At the r²SCAN level, SrCa5Mg2 [Immm] shows an enthalpy of formation of 0.03 eV/atom.
At the r²SCAN+rVV10 level, the 121Sb Mössbauer spectrum of CaFS2Sb [P4/nmm] shows a Sb Mössbauer isomer shift with respect to InSb of -5.91 mm/s, an e²qQ for Sb of 9.64 mm/s, a main component Vzz of the EFG tensor at Sb of -22.0 ×10²¹ V/m² and an EFG asymmetry parameter η at the Sb site of 0.00.
According to r²SCAN, AlInSc [P-6m2] (remark: metallic, and in good metals electrons carry most of the heat) has a B/G ratio of 1.60, a speed of sound (longitudinal) of 5.37 km/s, a transverse sound velocity of 3.14 km/s, a mean acoustic wave velocity of 3.48 km/s, a θD of 379 K and a glass limit of κ_lat of 0.87 W/(m K).
According to r²SCAN+U, orthorhombic CrEuO3 has an enthalpy of formation of -2.88 eV/atom.
According to r²SCAN, AgO7P2Sr [P21/c] has a distance to the convex hull of 0.0 meV atom⁻¹, an atomisation energy per atom of 5.16 eV/atom and a mass per unit volume of 4.18 g/cm³.
According to r²SCAN+U, CoMnO6Sc2 [P21/c] has a main component Vzz of the EFG tensor at Co of 9.86 ×10²¹ V/m², an EFG asymmetry parameter η at the Co site of 0.81, a magnitude of e²qQ/h at the Co site of 100 MHz, a maximum cobalt nuclear quadrupole resonance (NQR) frequency of 19.9 MHz, a main component Vzz of the EFG tensor at Mn of -2.21 ×10²¹ V/m² and an EFG asymmetry parameter η at the Mn site of 0.26.
At the r²SCAN+rVV10 level, Ba2Te3 [P-1] shows a rate of change of the band gap with pressure of -72.3 meV/GPa, a calculated derivative of the band gap with respect to ln V of 1.94 eV, a calculated V(∂Eg^dir/∂V) of 1.70 eV and a bulk modulus under hydrostatic loading of 26.9 GPa.
At the r²SCAN level, Ag2Ba2Mg15 [R-3m] shows a 5p orbital population per Ba atom (occupied states) of 6.0, an occupied Ba 5p band center relative to the Fermi level of -13.74 eV, a 4d orbital population per Ag atom (occupied states) of 9.9 and an occupied Ag 4d band center relative to the Fermi level of -4.66 eV.